Simulation summary

Formula & Space group & Theory & Hole effective mass (harmonic mean over directions) [m_0] & measured \\
\hline
Na2LiAlH6 & Fm-3m, cubic & r2SCAN & 0.637 & - \\
wurtzite cadmium telluride & - & r2SCAN & 0.238 & CdTe (zincblende, F-43m): hole mass 0.66 m_e (77 K) \\